Calculations on a neutral Si-site vacancy (next to 2 Hf, 1 Mo, 9 Si and 2 W) in HfMo2Si8W [No. 65] (supercell of 24 atoms) with r²SCAN yield a mean outward relaxation of the nearest neighbours around the defect of -0.004 angstrom and a largest displacement of a host atom of 0.099 angstrom.